{"compound": "lithium metavanadate", "space_group": "No. 8", "method": "PBEsol", "frequency of the lowest Γ-point optical mode (negative values denote imaginary frequencies) [1/cm]": 47.12, "ε∞ (isotropic average)": 2.941, "isotropically averaged refractive index n(λ → ∞)": 1.715}
{"compound": "Cd₃Be₂S₃Te₂", "space_group": "No. 160", "method": "PET-OMat-S (machine-learned potential)", "frequency of the lowest Γ-point optical mode (negative values denote imaginary frequencies) [1/cm]": 29.63}